## GaLiCs2F6 [No. 225]
r²SCAN results
remark: without LO-TO splitting
ω_max(Γ): 475 cm⁻¹